Simulation summary

With GGA-PBEsol, we obtain for the (100) surface of GaPO4 (I-4) (9.9 Å film) a surface energy γ of 0.91 J/m^2.